According to RPBE//r2SCAN+rVV10, the reaction Hf(MeCp)2Me2 → Hf(MeCp)2Me* + Me* (Hf(MeCp)2Me2 = dimethylbis(methylcyclopentadienyl)hafnium) on bare W(110) (1.13 nm² cell) (remark: not checked against measurements) has a reaction energy from the separated reactants to the adsorbed products, with the surface annealed of -1.17 eV.